Simulation summary

WMoSiN in Pmm2 by HSE06 (remark: doubtful: it includes the strain energy of another functional's geometry) -> E_form -0.06 eV/atom
ordered Ag2Si0.5Ge0.5SeS2 in Cm by AM05 (remark: doubtful: it includes the strain energy of another functional's geometry) -> E_form -0.23 eV/atom